TiNb15 (Pm-3m, cubic), +0.8% (110) biaxial strain; r2SCAN+D3(BJ)-ATM; mean density of states in a window of roughly ±0.4 eV centred on E_F 1.395 states/eV per atom; strain energy 1.144 meV atom⁻¹; ⟨σ_∥⟩ (tension positive) 0.943 GPa